First-principles data

r2SCAN+rVV10 gives Sr/Si co-substituted wurtzite GaN with cation-site fractions of 8.33% Sr and 8.33% Si (relaxed lattice parameters and positions (zero stress), one Ga₄₀Sr₄Si₄N₄₈ SQS, no configurational averaging) a mean bond length of N of 1.929 Å.